Calculations on an O atom (bonded to 1 In and 3 Zn; 3.95 Å from the defect) at interstitial H (charge -1; as a hydroxyl; nearest metals Zn at 2.4 Å, In at 2.6 Å, In at 2.6 Å, In at 2.9 Å and Zn at 3.2 Å) in low-density amorphous structure of InGaZnO$_{4}$ at 4.75 grams per cubic centimetre with r2SCAN (remark: not checked against measurements; a learned potential made the glass; it may ionize in a larger cell; metals trap two of the electrons, and in HSE06 such forms are almost never as stable as charge +1; without the cell's charged background, about 0.2 eV higher per unit of positive charge; with the core hole its sign may differ) yield an O 1s binding energy shift without final-state effects, relative to the O average in the defect-free film of -0.77 eV and an O 1s binding energy shift in the initial-state approximation, relative to the same atom without the defect of -0.02 eV.